Simulation summary

Q: What does LAK on r2SCAN geometries give for a Ga atom (bonded to 4 O; 2.04 Å from the defect) at an O vacancy (charge +2; the missing O was bonded to 2 In and 1 Ga; nearest metals Ga at 2.0 Å, In at 2.4 Å, Zn at 2.8 Å, Ga at 2.8 Å and In at 2.8 Å) in low-density a-InGaZnO₄ model with ρ = 4.75 g·cm⁻³ (remark: such values missed their lab check; a learned potential made the glass; includes a lasting rearrangement of the glass)?
A: The ⁷¹Ga quadrupole coupling constant (C_Q) is -10.0 MHz.

Q: What does HSE06 on r2SCAN geometries give for a Ga atom (bonded to 4 O; 2.54 Å from the defect) at an O vacancy holding two H (charge +2; as one H on metal and a hydroxyl; the missing O was bonded to 3 Ga; nearest metals Ga at 1.8 Å, Ga at 1.9 Å, Ga at 2.4 Å, Ga at 3.1 Å and Ga at 3.5 Å) in amorphous Ga₂O₃ (remark: such values missed their lab check; a learned potential made the glass)?
A: The ⁷¹Ga quadrupole coupling constant (C_Q) is 8.4 MHz.